DFT results

RPBE//r2SCAN+rVV10 gives the removal of one surface atom as InF3(g) on initially clean bixbyite In2O3(111) with 5.1 O atoms per nm² each replaced by 2 F (in-plane supercell area: 1.78 nm2) (remark: not checked against measurements; a rebuilt layer, which a real surface needn't reach; an upper bound) a minimum removal energy over the sites sampled, any ligands coming from the surface of 3.08 eV.
r2SCAN-D4//ωB97X-D3(BJ) gives the gas-phase dissociative electron attachment e⁻ + Ni(acac) → Ni⁻ + acac (acac: acetylacetonato) (remark: not checked against measurements) a thermochemical reaction threshold ΔE(0 K) of 3.15 eV.
HSE06 ΔSCF on r2SCAN+rVV10 geometries predicts that a surface Si atom (bonded to 3 O, and to F of the adsorbate; 1.7 Å below the adsorbate-free surface's top heavy atom) beside reacted XeF2 (split into FXe (on O) and F (on Si)) on non-crystalline SiO2 carrying 4.1 OH per nm² of surface (coverage = 0.69/nm2) (remark: its lab check passed, but had no case like this; one small patch, and a learned potential made the glass; the surface is metastable, as it has a lower form; other products may be lower) has a Si 2p3/2 binding energy (referenced to the vacuum level of the adsorbate-free surface, calibrated to one measured line) of 109.54 eV and a binding energy offset of the silicon 2p3/2 photoemission peak from the substrate's own peak of 0.63 eV.
r2SCAN meta-GGA gives a Ga atom (bonded to 4 O; 2.58 Å from the defect) at interstitial H (charge -1; as a hydroxyl; nearest metals Zn at 2.5 Å, Ga at 2.6 Å, Zn at 2.6 Å, Ga at 2.8 Å and In at 2.8 Å) in a-InGaZnO4 obtained at a quenching rate of 270 K ps⁻¹ (remark: such values missed their lab check; a learned potential made the glass; it may ionize in a larger cell; metals trap two of the electrons, and in HSE06 such forms are almost never as stable as charge +1) a ⁷¹Ga quadrupolar coupling constant C_Q of -18.9 MHz and a quadrupolar asymmetry of 0.44.
ωB97X-D3(BJ) predicts that gaseous GeH3OCH3 has a permanent dipole moment of 1.27 D.
HSE06 on r2SCAN+rVV10 geometries predicts that Ga-doped zinc-blende AlN (33.3% of cations replaced) (zero external stress, random alloy modelled by one Al32Ga16N48 SQS) (remark: not checked against measurements) has an E_VBM − E_VBM(wurtzite), aligned at the anions of -0.07 eV and a LUMO level relative to the wurtzite phase's LUMO, aligned at the anions of -0.31 eV.
DFT (PBEsol) gives the band of the rock of BH2 bonded to two Ge (mixed with the twist of BH2 bonded to two Ge; one mode per cell) at the reacting site after the step B2H6(g) → BH3* + BH3(g) (at the two atoms of one dimer (bare Ge and bare Ge)) on otherwise H-covered Si(001)-2×1, with its top layer of Ge (slab model with a cell area of 2.4 nm²) (remark: not checked against measurements; the product may have lower forms; rough, from few k-points) an IIR per cell (in-plane, x + y) of 170 km/mol.
r2SCAN meta-GGA gives an O atom (bonded to 2 In and 1 Zn; to 2 In and 2 Zn without the defect; 2.67 Å from the defect) at an O vacancy holding one H (charge +1; as H on metal; the missing O was bonded to 1 In and 3 Zn; nearest metals Zn at 1.9 Å, In at 1.9 Å, Zn at 2.1 Å, Zn at 2.6 Å and Zn at 3.3 Å) in amorphous In-Zn oxide (In:Zn = 1:1) (remark: not checked against measurements; a learned potential made the glass; without the cell's charged background, about 0.2 eV higher per unit of positive charge; with the core hole its sign may differ) an initial-state ΔBE(O 1s) vs. the O mean in the defect-free film of -0.32 eV and an initial-state O 1s core-level binding energy shift relative to the same atom in the defect-free structure of -0.32 eV.
r2SCAN + dilute-defect thermodynamics gives Rh2Si (Pnma) (0.2 at.% excess Rh) (remark: this method missed its lab check on diffusion in compounds; a lower path may exist) an effective activation energy of Si vacancy diffusion along the c axis at 300 °C (formation + migration) of 3.65 eV, an effective activation energy for diffusion along c via the Rh antisite-vacancy pair at 300 °C (formation + migration) of 3.24 eV and a Q_eff for c-axis diffusion via divacancies at 300 °C, E_f + Em of 3.58 eV.
r2SCAN + harmonic transition-state theory gives near-interfacial V_O in an amorphous HfO2/SiO2 bilayer, both layers amorphous (1.2 Å into the amorphous HfO2 from interface 1, total charge +2, reaction: H in the O vacancy + H on a nearby anion → the vacancy + H2) (remark: one path at one site in one model; an end point may not be fully relaxed; may include a change elsewhere in the stack; only H's modes are counted; no tunnelling; not checked against measurements) a hydrogen-to-deuterium isotope effect on the backward reaction rate at 125 °C of 2.3 and a hydrogen-to-deuterium isotope effect on the backward reaction rate at 400 °C of 2.1.
r2SCAN meta-GGA predicts that gold at the aluminum position in AlN (aluminum nitride) (most stable configuration of each charge state) (remark: not checked against measurements) has a charge-state -1 relaxation volume, Fermi level pinned to the valence band edge of 10.3 Å^3, a relaxation volume in charge state -1 with the Fermi level at the conduction band minimum of 3.6 Å^3, a gradient of formation energy against tensile biaxial strain, (001) plane, charge -1, p-type limit (EF at VBM) of -336 meV/% and a first derivative of the defect formation energy with respect to tensile strain, [100] uniaxial stress, q = -1, Fermi level pinned at the top of the valence band of -120 meV/%.
r2SCAN on HSE06 geometries gives germanium at the silicon position adjacent to an oxygen interstitial defect in beta-silicon nitride (charge -1, spin 1/2, about C1 symmetry, nucleus: Si with 4 N at 1.71 to 1.74 Å, 2.84 Å from the atom with the most spin) (remark: this charge is never the stable one; the isotropic part lacks core polarization) a ²⁹Si Fermi contact term of 3.16 MHz and a silicon-29 dipolar hyperfine coupling constant (A∥ − A_iso)/2 of -0.90 MHz.
HSE06 on r2SCAN geometries (VASP) gives Al-site Mg at the (111) ISF in cubic AlSb (aluminum antimonide) (F-43m) (q = -1, with respect to the same defect in the bulk on the polar fault's low-energy side) (remark: not checked against measurements; uncertain by about 0.005 eV from the potential step across the fault) an E_seg (hexagonal stacking, 0.5 Å from the fault midplane toward the cation face) of -0.025 eV and a relative energy of the site in a hexagonally stacked layer 3.1 Å from the fault centre towards the anion-terminated face of -0.019 eV.
HISS gives O interstitial in amorphous Ga-Zn-O (Ga:Zn = 1:1) (site relaxing to an O–O peroxide dimer in the 0 charge state, with neighbors Ga at 1.88 Å and Zn at 1.99 Å on one end, two Zn at 1.98 and 1.98 Å on the other) (remark: a learned potential made the glass; not checked against measurements, and a related check on crystals missed; a single hole may be bound too weakly; one site in one model) an effective electron correlation energy (U) of -0.71 eV.
rev-vdW-DF2 gives an ordered monolayer of the thiol C11H25NS (R-SH → RS* + ½ H2, R = 11-aminoundecyl) on adsorbate-free Au(111) surface (remark: not checked against measurements; without the metal adatoms that real thiolates bind; without the herringbone reconstruction; a small difference, which magnifies errors) a reaction energy per additional molecule as coverage goes from 3.92 to 4.58 nm⁻² (negative if favourable) of -1.6 eV and a reaction energy per additional molecule as coverage goes from 4.58 to 5.49 nm⁻² (negative if favourable) of -0.7 eV.
PBE0-D3(BJ) gives gaseous P(CF3)3 a P-C bond distance, center to ligand of 1.899 Å, an IAO partial charge of the central P atom of 0.42 e and a central-atom P charge from Bader charge analysis of 1.47 e.
r2SCAN+rVV10 predicts that an N dangling bond (backed by two Si) near the interface of Si3N4 on the polar faces of GaN (2.4 Å into the amorphous Si3N4 from interface 2, the N face, (000-1), of GaN against Si3N4, total charge 0, reaction: N-H + H′2 → N-H′ + HH′) (remark: one path at one site in one model; an end point may not be fully relaxed; the path dips below its start; not checked against measurements) has a reaction energy, ΔE of 0.00 eV.
r2SCAN+rVV10 gives H2O adsorbed on amorphous HfO2 with 6.7 F per nm² (coverage 0.84 per nm², intact) (remark: not checked against measurements; one small patch, and a learned potential made the glass; the surface is metastable, as it has a lower form; a bond of the surface opens) an adsorption energy (negative if bound) of -1.36 eV.
r2SCAN on HSE06 geometries predicts that the boron–vacancy pair in cubic diamond (carbon) (charge -1, spin 1, about C3v symmetry, nucleus: C with 4 C at 1.54 to 1.56 Å, 2.46 Å from the atom with the most spin, mean of 3 alike) has an atomic spin population (Voronoi partitioning) of 0.030 electrons.
ωB97M-V//ωB97X-D3(BJ) predicts that the gas-phase dissociative electron attachment e⁻ + AlFI → AlI⁻ + F (remark: not checked against measurements) has a thermochemical reaction threshold ΔE(0 K) of 4.18 eV.
rev-vdW-DF2 predicts that the reaction H2O* → OH* + H* on Si-terminated Mo5Si3(110) (remark: this method missed its lab check) has an activation energy from the adsorbed reactant of 0.57 eV and an ETS relative to the gas-phase reactant of 0.11 eV.
rev-vdW-DF2 predicts that the dissociation step *HCOOH → *HCO + *OH on O/Mo(110) with 10.7 O atoms per nm² already on the surface (periodic surface cell of 1.12 square nanometres) (remark: the layer has a lower arrangement that the search missed; the barrier may be far too high, as the path may not begin at the reactant's lowest pose; counts from the reactant's rearranged layer; the top may be too high, as its layer is in a higher form than the reactant's) has a C-O separation at the saddle point for the dissociating bond of 1.75 Å, an absolute value of the transition-state imaginary frequency, frozen slab of 271 cm⁻¹, a Q_ads^TS (Bader, net) of -0.88 e and a ZPE(TS) − ZPE(reactant state) of -0.06 eV.
r2SCAN ΔSCF on r2SCAN+rVV10 geometries gives a surface O atom (bonded to 3 Al, and to W of the adsorbate; level with the adsorbate-free surface's top heavy atom; one of 2 alike) beside reacted WF6 (split into F4W (on Al and O) and 2 × F (on Al)) on clean (0001)-oriented α-Al2O3 surface (coverage = 0.73/nm2) (remark: its lab check passed, but had no case like this; other products may be lower) an O 1s binding energy (referenced to the vacuum level of the adsorbate-free surface, calibrated to one measured line) of 536.53 eV, a binding energy offset of the oxygen 1s photoemission peak from the substrate's own peak of 1.19 eV, an O 1s XPS shift due to initial-state effects, measured from the substrate's own peak of 1.49 eV and a screening component of the substrate-referenced oxygen 1s binding-energy shift of -0.30 eV.
transition-state theory on r2SCAN+rVV10 gives the reaction Hf(NMe2)4 → C8H23HfN4* + H* (by C-H scission; Hf(NMe2)4 = tetrakis(dimethylamido)hafnium) at a full inhibitor layer of ethanol (bound by EtOH → C2H5O* + ½ H2; 5.7 per nm²) on Ru(0001) (clean surface) (1.57 nm² periodic slab, gas held at 10 Pa) (remark: not checked against measurements; the inhibitors move aside, over an unknown barrier; with estimated vibrations) a kB T² d ln k/dT for the reaction from the adsorbed state at 250 °C of 1.37 eV, a log10 of the pre-exponential factor for the reaction from the adsorbed state in s⁻¹ at 250 °C of 8.6, a base-10 logarithm of the unimolecular rate constant from the adsorbed state in s⁻¹ at 250 °C of -4.5, a log kb (base 10, backward reaction, s⁻¹) at 250 °C of 6.5 and a log10 of the reactive uptake coefficient at 250 °C of -18.2.